{"compound": "R-3c Cr2O3(01-12)/Pnma YScO3(110) interface", "method": "r²SCAN+rVV10", "work of separation W_sep [J m⁻²]": 2.31, "shortest nearest-neighbour distance across the interface [Å]": 1.87, "interfacial dipole shift [eV]": -0.0514}
{"compound": "Pm-3m FeRh(111)/R-3m GaGeTe(0001) interface", "method": "r²SCAN+rVV10", "shortest nearest-neighbour distance across the interface [Å]": 2.75, "interfacial dipole shift [eV]": 0.569}